Calculated properties

r2SCAN gives the (100) surface of HfNbTi₂O₈ (Cmmm) (film 9.9 angstroms in thickness) a surface energy of 1.07 J/m2.
PBEsol gives MoPd₂ (Cmcm) a density of states within about 0.2 eV of the Fermi level of 0.546 states/eV per atom.